First-principles data

- Mg3MnScN4 (space group Pmc21): r²SCAN (remark: the magnetic order is undecided) net magnetic moment 0.00 μB/atom
- Ga4Bi3Sb (space group No. 215): r2SCAN+rVV10 shear modulus 26 GPa, Young's modulus 67 GPa
- Zr3O (space group No. 193): r²SCAN net magnetic moment 0.00 μB/atom
- LaBiS3 (space group No. 11): r2SCAN+rVV10 volume 26.0 Å³/atom
- K3Ba3Fe8Co4As12 (space group No. 65): r²SCAN net magnetic moment 0.00 μB/atom
- VO2 (vanadium dioxide) (space group No. 102): r²SCAN density 4.71 g/cm³, energy above competing phases 9 meV/atom, cohesive energy 6.08 eV/atom, states at Fermi level 0.31 per eV per atom; vs observed: VO2 (monoclinic, P21/c): cohesive energy 5.9241 eV per atom (0 K); VO2 (P21/c): density 4.65 g/cm³ (specific gravity)
- MgMn3O4 (space group No. 186): r2SCAN+U density 4.06 g/cm³, energy above competing phases 38 meV/atom
- MgCoCuSn (space group No. 216): r²SCAN density 7.21 g/cm³, energy above competing phases 181 meV/atom, cohesive energy 3.36 eV/atom, states at Fermi level 0.57 per eV per atom